Simulation summary

r²SCAN with semicore states run on amorphous InGaZnO4 cooled from the melt at 270 K/ps, Ga atom (bonded to 4 O at 1.81 to 1.89 Å), defect-free, melt-quenched sample 8 (remark: such values missed their lab check; a learned potential made the glass) finished: ⁷¹Ga quadrupolar coupling constant C_Q = 16.0 MHz